Computed values

| crystal | symmetry | case | method | remark | result | experiment |
|---|---|---|---|---|---|---|
| monoclinic Si2TeS3 | C2 | - | PBEsol | - | bulk modulus B_0 24 GPa | - |
| monoclinic Cs3Tl2InO6 | C2/m | - | PBEsol | - | G_H 32.23 GPa; Young's modulus (Voigt–Reuss–Hill average) 85.64 GPa; maximum zone-centre phonon frequency ω_max of the modelled cell 426.2 cm-1; energy of mixing ΔE_mix (reference states: CsTlO2 and CsInO2, both in space group R-3m) 0.593 meV/atom; Poisson's ratio from the Hill-averaged bulk and shear moduli 0.329; longitudinal wave velocity of the polycrystalline aggregate 3.959 km/s | - |
| rhombohedral RhSc2AlS6 | R-3 | - | PBEsol | - | conduction-band effective mass 1.12 m0 | - |
| tetragonal Sc2ZrAlN | P4/mmm | - | MACE-MPA-0 (machine-learned potential) | - | ΔH_f -1.06 eV/atom | - |
| Ge | P42/mnm | - | r2SCAN | without LO-TO splitting | highest optical phonon frequency at Γ 295 cm-1 | Ge (diamond type, Fd-3m): highest zone-centre phonon = 301 cm⁻¹ (Raman scattering) |
| SrCa2As2 | P-3m1 | - | GLLB-SC | - | conduction-band effective mass 0.76 m0 | - |
| Si5C | P3m1 | at 6 GPa | LDA | - | mean atomic volume 15.5 A^3/atom | - |
| trigonal Nb4S5Se3 | P3m1 | - | GFN1-xTB (tight binding) | without LO-TO splitting | highest optical phonon frequency at Γ 355 cm-1 | - |
| monoclinic Co4CdInGe4 | C2/m | - | r2SCAN | - | mean atomic volume 15.0 A^3/atom | - |
| orthorhombic Ti2TaGe3 | Pmmm | - | PBEsol | - | wavenumber of the lowest-lying optical phonon at the Brillouin zone centre (negative if imaginary) -100.9 cm-1 | - |
| tetragonal Sc2HfN3 | I4/mmm | - | r2SCAN | - | electronic DOS in a window of about ±0.2 eV centered on the Fermi energy 0.172 states/eV per atom | - |
| WSi5C6 | C222 | - | PBEsol | - | Θ_D (elastic) 719.9 K | - |
| trigonal TlZnRhI6 | P312 | - | HSE06 | - | ΔH_f -0.64 eV/atom | - |
| monoclinic InGaAl2P2Sb2 | P2 | (001) plane strained biaxially by +2.4% | HSE06 | - | calculated band-gap energy 0.79 eV | - |
| triclinic Ta2MoWS8 | P1 | - | r2SCAN | doubtful: the cells may differ in a second way, such as a distortion that only some of them made, so their differences needn't come from the stated change | calculated band-gap energy 0.00 eV | - |
| tetragonal CrCu2Pd | P4/mmm | - | r2SCAN | - | electronic DOS in a window of about ±0.2 eV centered on the Fermi energy 0.452 states/eV per atom; Fermi-surface average of v_F 4.505 10⁵ m/s; degree of spin polarisation around E_F 62.24 %; highest spin magnetic moment among all atomic sites 3.630 μ_B | - |
| rhombohedral CdZn4S4Te | R3m | - | PET-MAD-S 1.6+D3(BJ) (machine-learned potential) | - | G_H 26.67 GPa; Young's modulus (Voigt–Reuss–Hill average) 70.56 GPa; c11 102.2 GPa; c12 49.62 GPa; c13 41.99 GPa; c33 126.5 GPa | - |
| L21 TaCo2Al | - | - | BLYP | without LO-TO splitting | highest optical phonon frequency at Γ 277 cm-1 | - |
| SrPb2F6 | Immm | - | HISS+SOC | - | calculated band-gap energy 6.04 eV | - |
| NaHS | P21/m | - | HSE06 | - | mean distance between the sodium site and the 10 closest atoms 2.914 angstrom | - |
| AgCuZnSnTe4 | I-4 | - | HSE06 | doubtful: it includes the strain energy of another functional's geometry | ΔH_f -0.33 eV/atom | - |
| hexagonal Ti4RuAlC2 | P-6m2 | - | PBEsol | - | bulk modulus B_0 177 GPa | - |
| monoclinic SrO2 | C2/c | (001) plane strained biaxially by -0.75% | HSE06 | - | calculated lowest direct bandgap 5.440 eV | - |
| Ga5AlP4Sb2 | Pmm2 | - | HSE06 | - | calculated lowest direct bandgap 1.046 eV | - |